DFT results

crystal  case  theory  net magnetization [μB per atom]
Heusler MnPd$_2$In  +1% equibiaxial strain in (001)  LDA (VWN)  1.03